Simulation summary

Ga₄TeSeS₂ (No. 1) by r2SCAN+D3(BJ) -> formation energy -0.7 eV/atom